With r2SCAN, we obtain for 27H-silicon carbide an electronic permittivity by r2SCAN of 6.69. Experimentally, SiC (3C, F-43m) has an electronic permittivity of 6.52 (300 K).
Calculations on Na₂ZnCoO₄ (space group P2/c, No. 13) with r2SCAN yield a shear modulus of 73 GPa and a Young's modulus of 184 GPa.
With the study of a defect (r²SCAN+rVV10, against HSE06's band edges), we obtain for interstitial H (Hᵢ) in BeSiP₂ (space group Pna2₁, No. 33) a defect's formation energy in mid-gap, under the growth that favours it of 2.03 eV.
With r2SCAN, we obtain for the (210) surface of Pb2AlTaO6 (space group Fm-3m) a surface energy of 1.0 J/m2.
Calculations on PdSeO4 (space group C2/c) with r²SCAN+rVV10 yield a formation energy of -0.6 eV/atom.
With HSE06, we obtain for BiCdSbO6 (space group P312) a calculated least direct gap of 2.49 eV and a calculated band gap with spin-orbit coupling of 2.21 eV.
With MS2, we obtain for NaLu₆Pt₇ (space group R3̄, No. 148) a volume of 19 Å³/atom.
Calculations on a neutral Cd monovacancy (V_Cd) in CdAl₂SiP₄ (space group Cmc2₁, No. 36) (Cd-rich) with r2SCAN yield a formation energy of 3.2 eV.